Calculated properties

DFT-LDA predicts that Ta₄P₄Te₃Se (C2) (remark: doubtful: it includes the strain energy of another functional's geometry) has a ΔH_mix relative to TaPSe (Immm) and TaPTe (Immm) of 16.30 meV atom⁻¹.